Simulation summary

We ran r2SCAN+U on Fr2LiCeI6 (francium lithium cerium iodide) in Fm-3m and found that its μ_0M_s is 0.025 T.